Computed values

formula, symmetry, system, method, result
InNbO4, Pnc2, +1.2% (001) biaxial strain, DFT-PBEsol, "total energy per atom referenced to zero strain 2.967 meV atom⁻¹; average in-plane normal stress (+ tensile, − compressive) 3.277 GPa"
Cs2ZrBr5I, I4mm, +1.6% (100) biaxial strain, DFT-r2SCAN, "total energy per atom referenced to zero strain 1.265 meV atom⁻¹; average in-plane normal stress (+ tensile, − compressive) 0.316 GPa"
Mg2PbSiSb4, I-4, +1.6% (001) biaxial strain, DFT-r2SCAN, "total energy per atom referenced to zero strain 2.599 meV atom⁻¹; average in-plane normal stress (+ tensile, − compressive) 0.771 GPa"
zinc-blende HgSe, F-43m, -1% biaxial strain in the (111) plane, DFT-HSE06, "total energy per atom referenced to zero strain 1.773 meV atom⁻¹; average in-plane normal stress (+ tensile, − compressive) -0.890 GPa"
GaAl2NP2, P3m1, "ε_biax = +1% in the (0001) plane, all other strains zero", DFT-PBEsol, "total energy per atom referenced to zero strain 2.379 meV atom⁻¹; average in-plane normal stress (+ tensile, − compressive) 2.277 GPa"
chalcopyrite CuGaTe2, I-42d, +0.75% uniaxial strain along [001], MACE-MPA-0 (machine-learned potential), total energy per atom referenced to zero strain 0.199 meV atom⁻¹; uniaxial normal stress (compression negative) 0.295 GPa
SrZrN2, R-3m, +3.6% (0001) biaxial strain, MACE-MPA-0 (machine-learned potential), "total energy per atom referenced to zero strain 38.02 meV atom⁻¹; average in-plane normal stress (+ tensile, − compressive) 10.67 GPa"
Sr4SbTe2Cl, I4/mmm, +1.2% biaxial strain in the (100) plane, DFT-r2SCAN, "total energy per atom referenced to zero strain 2.390 meV atom⁻¹; average in-plane normal stress (+ tensile, − compressive) 0.846 GPa"